Simulation summary

Q: What does HSE06 on r2SCAN+rVV10 geometries give for a freestanding (112)-oriented tetragonal Hf$_{0.5}$Zr$_{0.5}$O$_2$ (P42/nmc) thin film with a thickness of 8 cation layers (indices defined for lattice constants 3.6, 3.6, 5.2 Å, hafnium and zirconium occupying alternate planes, nothing adsorbed) (remark: not checked against measurements; the film left that phase as it relaxed, and what it became depends on the search; the k-mesh can miss a band edge)?
A: The E$_{vac}$ − E$_{VBM}$ averaged over both surfaces is 6.51 eV, the mean electron affinity of the two faces is 1.42 eV and the calculated E$_g$ (counting any surface states) is 5.10 eV.

Q: What does RPBE give for Cu adatom on Cu(110), ε$_{biax}$ = +1.5% (remark: not checked against measurements)?
A: The hopping barrier along the easiest diffusion direction is 0.254 eV, the hopping diffusion barrier along the second easiest direction is 1.032 eV and the adatom–surface atom exchange barrier, E$_{ex}$ is 0.339 eV.

Q: What does r2SCAN+rVV10//rev-vdW-DF2 give for the surface reaction CHCHCHCO(ads) + O(ads) → CCHCHCO(ads) + OH(ads) on Rh(111) (remark: not checked against measurements; the slab's lower magnetic state isn't used)?
A: The ΔE$_{rxn}$ (species adsorbed separately) is -0.07 eV.

Q: What does RPBE give for the bcc Mo Σ57 (871)[$\bar{1}$11] symmetric tilt grain boundary (remark: the same calculation in r2SCAN missed its lab check)?
A: The grain boundary formation energy is 1.418 J m-2.

Q: What does ωB97M-V/SMD//B3LYP-D4 give for Zn-O bond cleavage in Zn(OH)(H$_2$O)$_2$-OIn(OH)$_2$(H$_2$O) (a cluster model for In, Ga, Zn or Sn oxides such as IGZO or ITO) by HF$_2$⁻ in aqueous solution (with 3 extra explicit water molecules and 1 M etchant, route where the new group first attaches to the metal) (remark: this method missed its lab check; the metal has fewer neighbors than in many solids, so may react far more easily than its film; the metal may hold too few waters; ωB97M-V's barriers on metals are below measured ones; forms with a further bridge, which can be much lower, were left out)?
A: The Gibbs energy of activation at 25 °C taken as the largest increase from the reactants or any preceding minimum is 36.4 kJ mol⁻¹ and the log10 of the Eyring rate constant per bond (s⁻¹) at 25 °C and 1 M etchant is 6.4.

Task: estimate the PBEsol on HSE06 geometries result for $\mathrm{Fe_{Sn}}$ in tetragonal rutile tin dioxide (charge -1, spin 5/2, about D2h symmetry, nucleus: O with 3 Sn at 2.05 to 2.07 Å, 4.67 Å from the atom with the most spin, mean of 2 alike).
Answer: ¹⁷O A$_{iso}$ -2.92 MHz, anisotropic ¹⁷O hyperfine coupling constant b (A∥ = a + 2b) -0.29 MHz, ¹⁷O nuclear quadrupole coupling e²Qq/h 6.38 MHz and atomic spin population (Voronoi partitioning) 0.010 electrons

Q: What does DFT-PBEsol give for germanium atoms randomly occupying silicon lattice sites in cubic cobalt disilicide (space group Fm$\bar{3}$m) (5.8 defects per 100 lattice sites, i.e. 9% of the Si sublattice)?
A: The rms displacement u$_{rms}$ of atoms from their lattice sites is 0.03 Å and the largest principal strain against the perfect crystal at equal volume (in any cell, uncertain by up to 2 points) is 0.4 %.

Task: estimate the PBEsol ΔSCF on r2SCAN+rVV10 geometries result for a Co atom (bonded to 5 C and Co; one of 2 alike) of gaseous dicobalt hexacarbonyl tert-butylacetylene (CCTBA) (isolated, in vacuum) (remark: less sure for a transition metal in a compound).
Answer: core-level Co 2p3/2 binding-energy shift (relative to Co bonded to 7 C in gaseous CoCp(CO)2) 0.41 eV

Q: What does optB88-vdW//rev-vdW-DF2 give for the reaction Ti(CH3CH(CH3)O)* + H* → Ti* + CH3CH(CH3)OH* on Si-terminated C54-TiSi2(111) (remark: this method puts whole depositions too far uphill)?
A: The ΔE$_{rxn}$ (species adsorbed separately) is 1.83 eV.

Q: What does DFT (r2SCAN) give for epsilon-InNi (geometry optimized at the r²SCAN level)?
A: The a-axis ρ₀λ figure of merit in the constant-mean-free-path approximation is 32.8 ×10⁻¹⁶ Ω m², the ρλ along the c axis at constant λ is 6.08 ×10⁻¹⁶ Ω m² and the resistivity times electron mean free path (same λ for all states, from the directional mean of the conductivity) is 13.3 ×10⁻¹⁶ Ω m².

Task: estimate the HSE06 on r2SCAN+rVV10 geometries result for wurtzite-type AlN with magnesium substituted on 25% and tantalum on 12.5% of the cation sites (film orientation (0001), 0% biaxial strain, single quasi-random Al$_{30}$Mg$_{12}$Ta$_6$N$_{48}$ supercell, lowest unconstrained path located for switching 48 formula units).
Answer: calculated E$_g$ (at the transition state) 2.86 eV

Q: What does RPBE on rescaled rev-vdW-DF2 geometries give for one Sb atom filling a single Ni vacancy 2.1 Å beneath the Al/Ni-terminated (110) facet of NiAl (remark: the same calculation in rev-vdW-DF2 missed its lab check on pure metals; metastable, as a structure with a displaced host atom lies over 1 eV lower)?
A: The Sb-for-Ni substitutional energy with μ(Sb) = E(SbH$_3$, gas) − (3/2)E(H$_2$, gas) and μ(Ni) = E(FM bulk Ni) per atom is 2.13 eV and the seg. energy (ref. like site at depth 4.2 Å, negative favors this site) is -0.81 eV.